Calculations on Hf2VTiO8 (C222, no. 21) with r2SCAN yield a calculated bandgap of 0.00 eV.
With PBE, we obtain for K3GaTe3 (P21/c) a mean atomic volume of 40.1 Å3/atom.
Calculations on Pb3BrI5 (P3m1, no. 156) with rVV10 yield a calculated smallest direct gap of 1.946 eV.
With r2SCAN, we obtain for Sc2TaNbO8 (I-4, no. 82) (-2% (001) biaxial strain) a cell parameter a of 4.895 angstrom, a cell length c of 10.62 angstrom, a theoretical density of 6.420 g cm⁻³, an avg. NN distance rNN of 1.917 angstrom, a shortest Ta–X distance (X in the first shell) of 1.882 angstrom and a d_max from Ta to its first coordination shell of 1.882 angstrom.
With PBEsol, we obtain for Sr2TiSnO6 (P4/mmm) (-0.5% uniaxial strain along [100]) a mean atomic volume of 12.6 Å3/atom.
Calculations on VHf2NbO8 (Cmm2, no. 35) with r2SCAN yield a cell parameter a of 6.690 angstrom, a cell length b of 6.728 angstrom, a cell length c of 6.269 angstrom, a theoretical density of 7.401 g cm⁻³ and an avg. NN distance rNN of 2.007 angstrom.
With r2SCAN, we obtain for Pb3ZnTe4 (Cmmm, no. 65) a ΔEf of -0.39 eV atom⁻¹.
Calculations on Ru4GeSi3 (Pm, no. 6) with PET-OMat-S (machine-learned potential) yield a bulk modulus B of 207 GPa.
With PBEsol, we obtain for Ba2ScNbO6 (Pmm2, no. 25) (+2.4% (010) biaxial strain) a mean atomic volume of 14.4 Å3/atom.
With PBEsol, we obtain for a sheet of ZrSeTe (+2% uniaxial strain in its plane, at right angles to a shortest lattice vector, other dimensions held) a DOS near EF (about ±0.2 eV) of 0.238 states/eV per atom, an energy difference ΔE with respect to the unstrained lattice of 1.677 meV/atom and a uniaxial stress as force per unit width (positive for tension) of 0.951 N/m.
With MACE-MPA-0 (machine-learned potential), we obtain for half-Heusler ZrCoBi (uniaxially strained by -1.5% along [001], zero transverse strain) (remark: without LO-TO splitting) a top zone-centre optical mode of 231 cm⁻¹.
Calculations on Cd2InSbO2 (I4/mmm, no. 139) (2.5 GPa) with WC yield a mean atomic volume of 18.0 Å3/atom.
With RPBE+D3, we obtain for InAuSb2 (R3m) a mean atomic volume of 32.0 Å3/atom.
With PBEsol, we obtain for MoGeSi (Fdd2, no. 43) a calculated bandgap of 0.00 eV.
Calculations on hexagonal GST-147 (P-3m1, no. 164) (-0.5% (0001) biaxial strain) with rev-vdW-DF2 yield a mean atomic volume of 31.5 Å3/atom.
With PBE, we obtain for CrFeCN (P3m1, no. 156) (-2.4% (0001) biaxial strain) a DOS near EF (about ±0.2 eV) of 0.605 states/eV per atom, an average band velocity magnitude at EF of 2.573 10⁵ m/s, a near-EF spin polarization of -22.68 %, a maximum spin magnetic moment on a single atom of 1.015 μ_B, an energy difference ΔE with respect to the unstrained lattice of 8.468 meV/atom and an average in-plane normal stress (+ tensile, − compressive) of -5.165 GPa.